According to DFT-PBEsol, NbTaCN (space group R3m, rhombohedral) (+2% biaxial strain in (10-10), no Poisson relaxation) has an avg. NN distance rNN of 2.192 Å, a d_min(Nb–first shell) of 2.180 Å and a maximum distance from Nb to its first-shell neighbors of 2.352 Å.
According to DFT (r2SCAN), Ni₂PdFe (space group R3m, rhombohedral) (-3% strain along the [0001] axis, no transverse cell relaxation) has an avg. NN distance rNN of 2.471 Å, a d_min(Pd–first shell) of 2.596 Å and a maximum distance from Pd to its first-shell neighbors of 2.606 Å.
According to DFT-PBEsol, VTaO4 (space group Cmc21) (on the lattice of ScTaO4) has an avg. NN distance rNN of 1.896 Å and an average V-site bond length (7 nearest neighbors) of 2.279 Å.
At the DFT-PBEsol level, In3AlGa2N6 (space group P31m) (+3% uniaxial strain along [0001], other dimensions held) shows an avg. NN distance rNN of 1.992 Å, a d_min(Ga–first shell) of 1.955 Å and a maximum distance from Ga to its first-shell neighbors of 2.045 Å.
At the DFT (r2SCAN) level, an ultrathin sheet of Ga₆TeSe₂S₃ (uniaxially strained by +1.6% along a shortest lattice vector, transverse dimensions unchanged) shows an avg. NN distance rNN of 2.425 Å, a height difference Δz between the highest and lowest atoms of 4.819 Å, a d_min(Se–first shell) of 2.440 Å and a maximum distance from Se to its first-shell neighbors of 2.450 Å.
According to DFT-PBE, an ultrathin sheet of WSeTe (under an in-plane biaxial strain of +3%) has an avg. NN distance rNN of 2.643 Å, a height difference Δz between the highest and lowest atoms of 3.427 Å, a d_min(W–first shell) of 2.589 Å and a maximum distance from W to its first-shell neighbors of 2.752 Å.
According to DFT-PBEsol, GaYCu₂S₄ (space group I-4, tetragonal) (fixed Cu₂InGaS₄ cell) has an avg. NN distance rNN of 2.300 Å and an average Y-site bond length (4 nearest neighbors) of 2.561 Å.
At the DFT-PBE level, a sheet of VCl3 (+2.4% biaxial strain in its plane) shows an avg. NN distance rNN of 2.397 Å, a height difference Δz between the highest and lowest atoms of 2.702 Å, a d_min(Cl–first shell) of 2.397 Å and a maximum distance from Cl to its first-shell neighbors of 2.397 Å.
According to DFT-PBEsol, Ag₂Au₃ (space group P4/mmm, tetragonal) (fixed Li₃Ag₂ cell) has an avg. NN distance rNN of 2.730 Å and a mean first-shell distance ⟨R⟩ for the Au site of 2.908 Å.
At the DFT-PBEsol level, PdTiCu₂ (space group P4/mmm, tetragonal) (remark: doubtful) shows an avg. NN distance rNN of 2.643 Å.
At the DFT-PBEsol level, tetragonal hafnium oxide (shear strain of +4.5% between the [001] and [100] directions) shows an avg. NN distance rNN of 2.051 Å, a d_min(Hf–first shell) of 2.048 Å and a maximum distance from Hf to its first-shell neighbors of 2.061 Å.
At the DFT (r2SCAN) level, SnSi₃ (space group P3m1, trigonal) (+3.6% strain along the [1-100] axis, no transverse cell relaxation) shows an avg. NN distance rNN of 2.440 Å, a d_min(Sn–first shell) of 2.551 Å and a maximum distance from Sn to its first-shell neighbors of 2.623 Å.
According to DFT-PBEsol, KLaMg2O4 (space group P4/mmm) (+3% biaxial strain in the (001) plane, other dimensions held) has an avg. NN distance rNN of 2.249 Å, a d_min(Mg–first shell) of 2.084 Å and a maximum distance from Mg to its first-shell neighbors of 2.084 Å.
At the DFT (r2SCAN) level, MoWN₂ (space group Cc, monoclinic) (-3% biaxial strain in (001), no Poisson relaxation) shows an avg. NN distance rNN of 2.125 Å, a d_min(N–first shell) of 2.116 Å and a maximum distance from N to its first-shell neighbors of 2.198 Å.
At the DFT-PBE level, an ultrathin sheet of WSSe (under an in-plane biaxial strain of -1%) shows an avg. NN distance rNN of 2.459 Å, a height difference Δz between the highest and lowest atoms of 3.276 Å, a d_min(W–first shell) of 2.420 Å and a maximum distance from W to its first-shell neighbors of 2.536 Å.
According to r²SCAN+D3(BJ), Sn₂ZrS₆ (space group C2/m, monoclinic) (-2.25% biaxial strain in (001), no Poisson relaxation) has an avg. NN distance rNN of 2.538 Å, a d_min(S–first shell) of 2.534 Å and a maximum distance from S to its first-shell neighbors of 2.583 Å.
According to DFT-PBEsol, a sheet of NbMoSe3Te has an avg. NN distance rNN of 2.567 Å, a height difference Δz between the highest and lowest atoms of 3.540 Å, a length of lattice vector a of 3.405 Å, a lattice parameter b of 5.893 Å and an average Nb-site bond length (6 nearest neighbors) of 2.603 Å.
At the rev-vdW-DF2 level, Mo₄STe₇ (space group Pm, monoclinic) (shear strain of +3.6% between the [100] and [001] directions) shows an avg. NN distance rNN of 2.649 Å, a d_min(Te–first shell) of 2.715 Å and a maximum distance from Te to its first-shell neighbors of 2.760 Å.
At the DFT-PBEsol level, γ-TaNO (+2.25% strain along the [010] axis, no transverse cell relaxation) shows an avg. NN distance rNN of 1.963 Å, a d_min(N–first shell) of 1.924 Å and a maximum distance from N to its first-shell neighbors of 2.198 Å.
At the PBE+D3(BJ) level, AgO₄I (space group I-42m, tetragonal) (+2% biaxial strain in (001), no Poisson relaxation) shows an avg. NN distance rNN of 1.923 Å, a d_min(I–first shell) of 1.809 Å and a maximum distance from I to its first-shell neighbors of 1.809 Å.
According to DFT-PBEsol, manganese orthotitanate (space group Fd-3m, cubic) (fixed Fe₂TiO₄ cell) has an avg. NN distance rNN of 1.911 Å and an average Mn-site bond length (6 nearest neighbors) of 2.088 Å.
According to DFT-PBE, an ultrathin sheet of TiHf₃Se₄Te₄ (fixed Hf₃ZrSe₄Te₄ cell) has an avg. NN distance rNN of 2.711 Å, a height difference Δz between the highest and lowest atoms of 3.351 Å and an average Ti-site bond length (6 nearest neighbors) of 2.722 Å.
At the DFT-PBE level, Sn₃PbBa₂O₉ (space group P4/mmm, tetragonal) (shear strain of +2.4% between the [100] and [001] directions) shows an avg. NN distance rNN of 2.242 Å, a d_min(Ba–first shell) of 2.922 Å and a maximum distance from Ba to its first-shell neighbors of 2.988 Å.
According to DFT-PBEsol, IrLi (space group P-6m2, hexagonal) (shear strain of +2.25% between the [0001] and [11-20] directions) has an avg. NN distance rNN of 2.638 Å, a d_min(Ir–first shell) of 2.638 Å and a maximum distance from Ir to its first-shell neighbors of 2.686 Å.
At the DFT-PBEsol level, tetragonal tungsten trioxide (space group P4/nmm, tetragonal) (remark: doubtful) shows an avg. NN distance rNN of 1.837 Å and a shortest interatomic distance involving W of 1.772 Å.
At the DFT-PBE level, potassium phosphide (space group P6₃/mmc, hexagonal) (fixed K₃As cell) shows an avg. NN distance rNN of 3.390 Å and an average P-site bond length (11 nearest neighbors) of 3.632 Å.
At the DFT-PBE level, ditantalum hydride (space group C2/m, monoclinic) (fixed V₂H cell) shows an avg. NN distance rNN of 1.771 Å and a mean first-shell distance ⟨R⟩ for the Ta site of 1.771 Å.
According to DFT-PBEsol, Li2FeP2S6 (space group P312) (+1.5% biaxial strain in the (0001) plane, other dimensions held) has an avg. NN distance rNN of 2.201 Å, a d_min(Li–first shell) of 2.621 Å and a maximum distance from Li to its first-shell neighbors of 2.687 Å.
At the DFT-PBEsol level, Ag₃Au (space group Pmmn, orthorhombic) (+2.4% strain along the [010] axis, no transverse cell relaxation) shows an avg. NN distance rNN of 2.845 Å, a d_min(Ag–first shell) of 2.845 Å and a maximum distance from Ag to its first-shell neighbors of 2.937 Å.
According to DFT-PBEsol, CrWO₆ (space group P4/mmm, tetragonal) (fixed WMoO₆ cell) (remark: doubtful) has an avg. NN distance rNN of 1.882 Å and an average Cr-site bond length (6 nearest neighbors) of 1.884 Å.
At the DFT-PBEsol level, an ultrathin sheet of InBiSeTe₂ shows an avg. NN distance rNN of 2.936 Å, a height difference Δz between the highest and lowest atoms of 6.884 Å, a length of lattice vector a of 4.192 Å and an average Bi-site bond length (6 nearest neighbors) of 3.034 Å.
At the DFT-PBE level, Cs2LiFeF6 (space group P-3m1) (on the lattice of Rb2LiFeF6) shows an avg. NN distance rNN of 2.184 Å and an average Cs-site bond length (12 nearest neighbors) of 3.146 Å.